Bi3SbS8 [Cm] | HSE06+D3 | energy of mixing from BiS2 and SbS2 in the C2/m structure 3.692 meV/atom